Simulation summary

Formula & Symmetry & Case & Theory & Remark & Result \\
\hline
ordered AlP$_{0.5}$As$_{0.5}$ & P3m1 & - & DFT-PBE & - & bulk modulus 75 GPa \\
In2Ga3AlAs6 & P1 & - & DFT-PBEsol & doubtful: it relaxed to a cell whose proportions differ from the given one's by over 8% & calculated direct gap E$_{g}$,dir 0.208 eV \\
ordered WSe$_{1.25}$Te$_{0.75}$ & P3m1 & fixed Pt$_{4}$Se$_{5}$Te$_{3}$ cell & rev-vdW-DF2 & - & DOS near E$_{F}$ (about ±0.4 eV) 1.042 states/eV per atom \\
BiLuO3 & P3m1 & - & PBE+D3(BJ) & - & formation energy -2.3 eV per atom \\
NiSn$_{3}$Te$_{4}$ & R3m & - & DFT (LDA) & - & volume 27 Å³ per atom \\
InSbTe$_{3}$ & - & sheet & PBE+D3(BJ) & doubtful & IP 5.2 eV \\
Al1 O3 Ti1 & R3c, rhombohedral & - & MS2 & - & magnetization M 0.2 μB per atom \\
Al$_{2}$Cu$_{2}$Li & P4/nmm & - & SevenNet-l3i5 (machine-learned potential) & - & volume 16 Å³ per atom \\
MgZnSe2 & P3m1 & - & DFT-PBE & - & CBM effective mass 0.13 m0 \\
MgH$_{4}$O$_{2}$Cl$_{2}$ & C2/m & - & DFT-HSE06 & - & calculated band gap 6.8 eV \\
ordered Sn$_{0.25}$Ge$_{0.75}$O$_{2}$ & P2 & uniaxial [001] strain of -1% & DFT-PBEsol & - & lowest q = 0 optical phonon frequency ν$_{opt}$ (minus sign if imaginary) 161.1 cm-1; average high-frequency dielectric constant 4.620; static refractive index n(0) averaged over directions 2.150 \\
ZrGa2-type Al$_{2}$Ti & - & uniaxial [001] strain of +0.75% & DFT-r2SCAN & - & DOS near E$_{F}$ (about ±0.2 eV) 0.402 states/eV per atom \\